DFT results

hybrid DFT (HSE06) gives Cu2GaAlSe4 (I-42m) a calculated least direct gap of 1.37 eV.

DFT (r2SCAN) gives NaHP2O6 (Cc) a calculated least direct gap of 6.24 eV.